First-principles data

compound & symmetry & case & method & computed largest E$_{g}$ near the Fermi energy [eV] & computed electronic gap between occupied and empty levels [eV] \\
\hline
CoP$_{2}$O$_{7}$ & C2, No. 5 & Cl substitutional on O (Cl$_{O}$) (site 1 of 4), 1 out of 21 & r2SCAN+rVV10 & 0.752 & 0.000 \\